Simulation summary

Q: What does PBEsol+U give for the (100) surface plane of Rb2CrCl4 (rubidium tetrachlorochromate(II)) in I4/mmm, tetragonal (film 9.9 angstroms in thickness)?
A: The total magnetic moment per atom is 0.6 μB/atom.

Task: estimate the r²SCAN+SOC result for SrTiF6 in R-3m (remark: doubtful: it includes the strain energy of another functional's geometry).
Answer: ΔHf -3.9 eV/atom

Task: estimate the EV93 result for Pd2Pt in P-1.
Answer: electronic DOS in a window of about ±0.4 eV centered on the Fermi energy 1.639 states/eV per atom

Q: What does r²SCAN+rVV10 give for the V(Te)^0 defect (site 3 of 3) in AuPd3Te8 in C2/m, monoclinic (36-atom simulation cell)?
A: The electronic DOS in a window of about ±0.4 eV centered on the Fermi energy is 0.480 states/eV per atom.